Simulation summary

Compound, System, Functional, Remark, Surface reaction barrier starting from the adsorbed state [eV], Saddle-point energy relative to the isolated reactants [eV]
"Cl-capped silicon (100)-(2×1) surface, one Cl on each atom of the dimers", "reaction Cl* + Si3H8 → SiH3* + SiH2(SiH3)Cl, 1.18 nm² supercell", ωB97M-V//r²SCAN+rVV10, r2SCAN+rVV10 missed its lab check on barriers; a higher saddle may lie on the way; a lower path may exist; other bonds change too; the saddle covers only part of the step, 1.49, 1.12